First-principles data

When SnCa<sub>6</sub>GeO<sub>2</sub> in No. 225 is calculated with HSE (remark: doubtful: it includes the strain energy of another functional's geometry), the formation energy referenced to the Pm-3m phases of Ca<sub>3</sub>SnO and Ca<sub>3</sub>GeO is 5.250 meV atom⁻¹.